| Compound | Space group | Method | Maximum spin moment within an atomic sphere [μB] |
|---|---|---|---|
| NiRuRhPt | I$\bar{4}$m2, tetragonal | r²SCAN | 0.48 |